Calculated properties

Calculations on an In atom (bonded to 6 O at 2.08 to 2.37 Å) in amorphous InGaZnO4 (cooled at 270 K/ps) (defect-free, quenched sample 5) with DFT (r2SCAN) (remark: such values missed their lab check, which had only other elements; a learned potential made the glass; the sign means little, as η is near 1) yield a QCC C_Q for In-115 of -127 MHz and an asymmetry parameter of the nuclear quadrupole interaction of 0.96.

Calculations on an In atom (bonded to 5 O and 1 H; to 6 O without the defect; 2.03 Å from the defect) at an O vacancy holding one H (charge +1; as H on metal; the missing O was bonded to 3 In and 1 Ga; nearest metals Ga at 1.7 Å, In at 2.2 Å, In at 2.5 Å, Ga at 3.3 Å and In at 3.4 Å) in amorphous InGaO_x (In/Ga = 3/1) with HSE06 on r2SCAN geometries (remark: such values missed their lab check, which had only other elements; a learned potential made the glass) yield a QCC C_Q for In-115 of 159 MHz.

With r2SCAN with semicore states, we obtain for an In atom (bonded to 6 O at 2.07 to 2.23 Å) in amorphous InGaO_x (In/Ga = 2/1) (quenched structure 2, no defects) (remark: such values missed their lab check, which had only other elements; a learned potential made the glass; the sign means little, as η is near 1) a QCC C_Q for In-115 of 176 MHz.

Calculations on an In atom (bonded to 6 O at 2.07 to 2.63 Å) in amorphous mixed oxide of indium, gallium and zinc in the atomic proportions 10:1:1 (quenched structure 3, no defects) with HSE06 on r2SCAN geometries (remark: such values missed their lab check, which had only other elements; a learned potential made the glass; the sign means little, as η is near 1) yield a QCC C_Q for In-115 of -273 MHz.

Calculations on an In atom (bonded to 4 O and 1 H; to 5 O without the defect; 1.94 Å from the defect) at an O vacancy holding one H (charge +1; as H on metal; the missing O was bonded to 3 In and 1 Zn; nearest metals Zn at 1.9 Å, In at 2.1 Å, In at 2.5 Å, In at 2.6 Å and Zn at 3.5 Å) in amorphous mixed oxide of indium, gallium and zinc in the atomic proportions 2:1:1 with DFT (r2SCAN) (remark: such values missed their lab check, which had only other elements; a learned potential made the glass) yield a QCC C_Q for In-115 of 217 MHz and an asymmetry parameter of the nuclear quadrupole interaction of 0.84.

Calculations on an In atom (bonded to 6 O at 2.11 to 2.37 Å) (the higher in coupling of 2 such) in amorphous form of In<sub>2</sub>O<sub>3</sub> (quenched structure 3, no defects) with DFT (r2SCAN) (remark: such values missed their lab check, which had only other elements; a learned potential made the glass) yield a QCC C_Q for In-115 of 120 MHz and an asymmetry parameter of the nuclear quadrupole interaction of 0.56.

Calculations on an In atom (bonded to 4 O and 1 H; to 5 O without the defect; 2.06 Å from the defect) at an O vacancy holding one H (charge +1; as H on metal; the missing O was bonded to 2 In and 1 Zn; nearest metals In at 2.0 Å, Zn at 2.1 Å, In at 2.1 Å, Ga at 3.5 Å and In at 3.5 Å) in amorphous mixed oxide of indium, gallium and zinc in the atomic proportions 4:2:3 with HSE06 on r2SCAN geometries (remark: such values missed their lab check, which had only other elements; a learned potential made the glass) yield a QCC C_Q for In-115 of 168 MHz.

With LAK on r2SCAN geometries, we obtain for an In atom (bonded to 4 O; 3.25 Å from the defect) at interstitial H (charge -1; as a hydroxyl; nearest metals Zn at 2.5 Å, In at 2.6 Å, Zn at 2.6 Å, Zn at 2.9 Å and Zn at 3.0 Å) in amorphous In-Ga-Zn oxide (In:Ga:Zn = 1:1:2) (remark: such values missed their lab check, which had only other elements; a learned potential made the glass; it may ionize in a larger cell; metals trap two of the electrons, and in HSE06 such forms are almost never as stable as charge +1; includes a lasting rearrangement of the glass) a QCC C_Q for In-115 of -235 MHz.

With LAK on r2SCAN geometries, we obtain for an In atom (bonded to 6 O; to 5 O without the defect; 3.71 Å from the defect) at interstitial H (charge -1; as a hydroxyl; nearest metals In at 2.5 Å, In at 2.6 Å, In at 2.6 Å, In at 2.7 Å and Zn at 3.4 Å) in amorphous In-Ga-Zn oxide (In:Ga:Zn = 5:1:3) (remark: such values missed their lab check, which had only other elements; a learned potential made the glass; it may ionize in a larger cell; metals trap two of the electrons, and in HSE06 such forms are almost never as stable as charge +1; includes a lasting rearrangement of the glass) a QCC C_Q for In-115 of -200 MHz.

Calculations on an In atom (neighbours O at 2.03, 2.08, 2.20 and 2.36 Å; H at 1.86 Å; nearest metal In at 3.09 Å; 1.86 Å from the defect) at an O vacancy holding two H (charge +2; as one H on metal and a hydroxyl; the missing O was bonded to 2 In and 2 Zn; nearest metals In at 2.0 Å, Zn at 2.2 Å, In at 2.4 Å, Zn at 2.7 Å and Zn at 3.1 Å) in amorphous mixed oxide of indium, gallium and zinc in the atomic proportions 3:1:1 with HSE06 on r2SCAN geometries (remark: such values missed their lab check, which had only other elements; a learned potential made the glass) yield a QCC C_Q for In-115 of 332 MHz and an asymmetry parameter of the nuclear quadrupole interaction of 0.86.

With HSE06 on r2SCAN geometries, we obtain for an In atom (neighbours O at 2.12, 2.13, 2.15, 2.16 and 2.20 Å; nearest metal Zn at 3.05 Å; 2.19 Å from the defect) at an O vacancy (charge +2; the missing O was bonded to 1 In, 1 Ga and 2 Zn; nearest metals In at 2.2 Å, Zn at 2.6 Å, Zn at 2.8 Å, Ga at 2.9 Å and Zn at 3.0 Å) in amorphous mixed oxide of indium, gallium and zinc in the atomic proportions 5:1:6 (remark: such values missed their lab check, which had only other elements; a learned potential made the glass; the structure isn't a minimum in HSE06) a QCC C_Q for In-115 of 259 MHz and an asymmetry parameter of the nuclear quadrupole interaction of 0.29.

Calculations on an In atom (bonded to 6 O; 3.35 Å from the defect) at an O vacancy (charge 0; the missing O was bonded to 2 In and 2 Ga; nearest metals In at 2.0 Å, In at 2.0 Å, Ga at 2.1 Å, Ga at 2.5 Å and Ga at 3.1 Å) in amorphous InGaO_x (In/Ga = 1/5) with LAK on r2SCAN geometries (remark: such values missed their lab check, which had only other elements; a learned potential made the glass) yield a QCC C_Q for In-115 of -414 MHz.

With HSE06 on r2SCAN geometries, we obtain for an In atom (bonded to 4 O and 1 H; to 4 O without the defect; 1.92 Å from the defect) at interstitial H (charge -1; as H on metal; nearest metals In at 1.9 Å, In at 1.9 Å, Zn at 2.8 Å, Zn at 2.9 Å and In at 3.1 Å) in amorphous In-Zn oxide (In:Zn = 5:1) (remark: such values missed their lab check, which had only other elements; a learned potential made the glass; usually not the lowest form at this charge; includes a lasting rearrangement of the glass) a QCC C_Q for In-115 of 257 MHz.

Calculations on an In atom (bonded to 5 O at 2.01 to 2.44 Å) in amorphous InGaO_x (In/Ga = 1/1) (quenched structure 1, no defects) with DFT (r2SCAN) (remark: such values missed their lab check, which had only other elements; a learned potential made the glass) yield a QCC C_Q for In-115 of 178 MHz and an asymmetry parameter of the nuclear quadrupole interaction of 0.89.

Calculations on an In atom (with a share of the trapped electrons; neighbours O at 2.08, 2.09 and 2.14 Å; nearest metal Zn at 2.77 Å; 1.24 Å from the defect) at an O vacancy (charge 0; the missing O was bonded to 3 In and 1 Zn; nearest metals In at 1.2 Å, Zn at 2.1 Å, In at 2.3 Å, In at 3.1 Å and In at 3.2 Å) in amorphous In-Zn oxide (In:Zn = 1:2) with DFT (r2SCAN) (remark: such values missed their lab check, which had only other elements; a learned potential made the glass; the structure isn't a minimum in HSE06) yield a QCC C_Q for In-115 of -159 MHz and an asymmetry parameter of the nuclear quadrupole interaction of 0.71.

Calculations on an In atom (bonded to 6 O; to 5 O without the defect; 2.78 Å from the defect) at interstitial H (charge -1; as a hydroxyl; nearest metals Zn at 2.3 Å, In at 2.4 Å, In at 2.7 Å, In at 2.8 Å and In at 3.0 Å) in amorphous mixed oxide of indium, gallium and zinc in the atomic proportions 3:1:2 with HSE06 on r2SCAN geometries (remark: such values missed their lab check, which had only other elements; a learned potential made the glass; metals trap two of the electrons, and in HSE06 such forms are almost never as stable as charge +1; includes a lasting rearrangement of the glass) yield a QCC C_Q for In-115 of 280 MHz.